crystal; theory; thermal trap depth of the first electron [eV]; vertical trap depth of the first electron [eV]
HfO2 containing four-coordinated fluorine next to silicon at a relative chemical potential Δμ(O) of −1 eV; r2SCAN (Freysoldt); 0.853; 2.91